HSE06 + SOC predicts that free carriers (electrons) in cubic CsSnBr₃ has a Seebeck coefficient at 900 K and a carrier concentration of 1e+18 cm⁻³ of -147 μV/K, a Seebeck coefficient at 900 K and a carrier concentration of 1e+19 cm⁻³ of -265 μV/K and a Seebeck coefficient at 900 K and a carrier concentration of 1e+20 cm⁻³ of -151 μV/K.
r2SCAN + SOC gives free carriers (electrons) in xenotime HoPO₄ a Seebeck coefficient at 900 K and a carrier concentration of 1e+18 cm⁻³ of -812 μV/K, a Seebeck coefficient at 900 K and a carrier concentration of 1e+19 cm⁻³ of -613 μV/K, a Seebeck coefficient at 900 K and a carrier concentration of 1e+20 cm⁻³ of -416 μV/K and a Seebeck coefficient at 900 K and a carrier concentration of 1e+21 cm⁻³ of -223 μV/K.